We ran r2SCAN on MnAgGa2Te4 (I-42m) and found that its elastic stiffness coefficient c$_{44}$ is 19.31 GPa and its maximum spin magnetic moment on a single atom is 4.396 Bohr magnetons. We ran PET-OMat-S (machine-learned potential) on Ag$_2$Fe$_3$Ge (R$\bar{3}$m) (remark: not the ground state) and found that its elastic stiffness coefficient c$_{44}$ is 46.43 GPa, its ν$_{VRH}$ is 0.317, its longitudinal wave speed c$_L$ in a polycrystal is 4.492 km s⁻¹, its transverse acoustic velocity v$_T$ in polycrystalline form is 2.325 km s⁻¹ and its Θ$_D$ (elastic) is 317.5 K.